{"formula": "orthorhombic Cl1 H1 I2 K2 O6", "sg": "Pca21", "xc": "r²SCAN with spin–orbit coupling", "VB spin splitting [meV]": 8, "valence-band spin-splitting coefficient α [eV Å]": 0.12, "conduction-band spin splitting [meV]": 13, "spin-splitting coefficient α for conduction electrons [eV Å]": 0.18}